## rhombohedral AlLaO3 [R-3c]
HSE06 results
HSE06 Fermi surface complexity factor for electrons: 2
effective mass m* of electrons along the axis of smallest mass from the HSE06 hybrid functional: 0.58 m₀
me* (HSE06, heaviest direction): 0.59 m₀
minimum same-k energy spacing from the lowest conduction band to the next near the conduction band minimum in HSE06: 0.00 eV
assured n-type complexity factor calculated with the HSE06 hybrid functional: 2
assured electron density-of-states effective mass (HSE06): 0.92 m₀

## AgCd2AlO4 [I-42m]
HSE06 results
HSE06 Fermi surface complexity factor for electrons: 1
effective mass m* of electrons along the axis of smallest mass from the HSE06 hybrid functional: 0.29 m₀
me* (HSE06, heaviest direction): 0.29 m₀
assured n-type complexity factor calculated with the HSE06 hybrid functional: 1
assured electron density-of-states effective mass (HSE06): 0.28 m₀
smallest HSE06 direct gap between the first and second conduction bands near the band edge (up to 5 eV): 4.99 eV

## GaZn2AsN4 [I-4]
HSE06 results
HSE06 Fermi surface complexity factor for electrons: 1
effective mass m* of electrons along the axis of smallest mass from the HSE06 hybrid functional: 0.22 m₀
me* (HSE06, heaviest direction): 0.23 m₀
minimum same-k energy spacing from the lowest conduction band to the next near the conduction band minimum in HSE06: 1.44 eV
assured n-type complexity factor calculated with the HSE06 hybrid functional: 1
assured electron density-of-states effective mass (HSE06): 0.22 m₀

## ScGaO3 [C2/m]
HSE06 results
HSE06 Fermi surface complexity factor for electrons: 1
effective mass m* of electrons along the axis of smallest mass from the HSE06 hybrid functional: 0.39 m₀
me* (HSE06, heaviest direction): 0.55 m₀
minimum same-k energy spacing from the lowest conduction band to the next near the conduction band minimum in HSE06: 0.67 eV
assured n-type complexity factor calculated with the HSE06 hybrid functional: 1
assured electron density-of-states effective mass (HSE06): 0.45 m₀

## rhombohedral Al4C3 [R-3m]
HSE06 results
HSE06 Fermi surface complexity factor for electrons: 4
effective mass m* of electrons along the axis of smallest mass from the HSE06 hybrid functional: 0.28 m₀
me* (HSE06, heaviest direction): 0.96 m₀
minimum same-k energy spacing from the lowest conduction band to the next near the conduction band minimum in HSE06: 1.48 eV
assured n-type complexity factor calculated with the HSE06 hybrid functional: 4
assured electron density-of-states effective mass (HSE06): 0.92 m₀

## ZnNd2BaO5 [I4/mcm]
HSE06 results
remark: without spin-orbit coupling
HSE06 Fermi surface complexity factor for electrons: 1.1
effective mass m* of electrons along the axis of smallest mass from the HSE06 hybrid functional: 0.58 m₀
me* (HSE06, heaviest direction): 1.77 m₀
minimum same-k energy spacing from the lowest conduction band to the next near the conduction band minimum in HSE06: 0.99 eV
assured n-type complexity factor calculated with the HSE06 hybrid functional: 1.1
assured electron density-of-states effective mass (HSE06): 0.82 m₀

## AgAsO3 [R-3]
HSE06 results
HSE06 Fermi surface complexity factor for electrons: 1
effective mass m* of electrons along the axis of smallest mass from the HSE06 hybrid functional: 0.29 m₀
me* (HSE06, heaviest direction): 0.31 m₀
assured n-type complexity factor calculated with the HSE06 hybrid functional: 1
assured electron density-of-states effective mass (HSE06): 0.30 m₀
smallest HSE06 direct gap between the first and second conduction bands near the band edge (up to 5 eV): 3.85 eV

## Be2GeSiN4 [Pmn21]
HSE06 results
HSE06 Fermi surface complexity factor for electrons: 1.1
effective mass m* of electrons along the axis of smallest mass from the HSE06 hybrid functional: 0.28 m₀
me* (HSE06, heaviest direction): 0.60 m₀
minimum same-k energy spacing from the lowest conduction band to the next near the conduction band minimum in HSE06: 0.63 eV
assured n-type complexity factor calculated with the HSE06 hybrid functional: 1
assured electron density-of-states effective mass (HSE06): 0.41 m₀

## cubic perovskite TiPbO3
HSE06 results
HSE06 Fermi surface complexity factor for electrons: 11.5
effective mass m* of electrons along the axis of smallest mass from the HSE06 hybrid functional: 0.74 m₀
me* (HSE06, heaviest direction): 0.74 m₀
minimum same-k energy spacing from the lowest conduction band to the next near the conduction band minimum in HSE06: 0.00 eV
assured n-type complexity factor calculated with the HSE06 hybrid functional: 5.7
assured electron density-of-states effective mass (HSE06): 2.36 m₀

## ordered Sc0.5Al0.5N [Pmc21]
HSE06 results
HSE06 Fermi surface complexity factor for electrons: 1.1
effective mass m* of electrons along the axis of smallest mass from the HSE06 hybrid functional: 0.78 m₀
me* (HSE06, heaviest direction): 0.96 m₀
minimum same-k energy spacing from the lowest conduction band to the next near the conduction band minimum in HSE06: 0.30 eV
assured n-type complexity factor calculated with the HSE06 hybrid functional: 1
assured electron density-of-states effective mass (HSE06): 0.40 m₀

## Pb6SiO8 [F-43m]
HSE06 results
HSE06 Fermi surface complexity factor for electrons: 3.8
effective mass m* of electrons along the axis of smallest mass from the HSE06 hybrid functional: 0.54 m₀
me* (HSE06, heaviest direction): 0.54 m₀
minimum same-k energy spacing from the lowest conduction band to the next near the conduction band minimum in HSE06: 0.77 eV
assured n-type complexity factor calculated with the HSE06 hybrid functional: 3.8
assured electron density-of-states effective mass (HSE06): 1.31 m₀

## GaGeO3 [P-31m]
HSE06 results
HSE06 Fermi surface complexity factor for electrons: 1
effective mass m* of electrons along the axis of smallest mass from the HSE06 hybrid functional: 0.25 m₀
me* (HSE06, heaviest direction): 0.34 m₀
assured n-type complexity factor calculated with the HSE06 hybrid functional: 1
assured electron density-of-states effective mass (HSE06): 0.30 m₀
smallest HSE06 direct gap between the first and second conduction bands near the band edge (up to 5 eV): 3.16 eV